formula & space group & system & method & remark & result \\
\hline
tetragonal Mo-Pt-Cu compound MoPt$_2$Cu & P4/mmm, No. 123 & - & LDA & - & density of states within about 0.2 eV of the Fermi energy 0.560 states/eV per atom; mean carrier speed at the Fermi energy 5.220 10⁵ m/s \\
trigonal Au-Ag-Cu-In compound AuAgCuIn & P3m1, No. 156 & (11$\bar{2}$0)-oriented surface, 8.9 Å film & PBEsol & doubtful & density of states within about 0.2 eV of the Fermi energy 0.386 states/eV per atom \\
trigonal hafnium zirconium oxide HfZrO & P3m1, No. 156 & (11$\bar{2}$0)-oriented surface, 8.1 Å film & HSE06 & - & density of states within about 0.2 eV of the Fermi energy 0.352 states/eV per atom \\
BaRh2B2 & I4/mmm & (101) surface, 3.7 Å film & PBEsol & doubtful & density of states within about 0.2 eV of the Fermi energy 0.644 states/eV per atom \\
tetragonal Nb-Mo compound Nb$_2$Mo & I4/mmm, No. 139 & - & r²SCAN+rVV10 & - & density of states within about 0.2 eV of the Fermi energy 0.897 states/eV per atom; mean carrier speed at the Fermi energy 5.336 10⁵ m/s \\
tetragonal Ag-Cu compound Ag$_2$Cu & P4/nmm, No. 129 & (101)-oriented surface, 8.2 Å film & PBEsol & - & density of states within about 0.2 eV of the Fermi energy 0.314 states/eV per atom \\
cubic tin cobalt germanide SnCoGe & F$\bar{4}$3m, No. 216 & (110)-oriented surface, 14.5 Å film & r²SCAN+rVV10 & doubtful: the k-mesh, or the interpolation on it, may be too coarse & density of states within about 0.2 eV of the Fermi energy 0.589 states/eV per atom \\
Hf-Zr-Ag compound HfZr$_2$Ag & - & (110)-oriented film, about 9 Å thick, with Sc for the outermost Zr & r2SCAN & - & density of states within about 0.2 eV of the Fermi energy 0.939 states/eV per atom \\